Simulation summary

hybrid DFT (HSE06) gives Cu substituting for Ga near the a-SiO2/a-InGaZnO4 interface (z = 2.8 Å into amorphous InGaZnO4, with z = 0 at interface 1) (remark: one site in one model; the glass itself may hold the carrier; involves a charge at which the stack's own anions bond to each other) a thermodynamic transition level ε(+2/+1) relative to the valence band maximum of amorphous InGaZnO4 of 0.41 eV.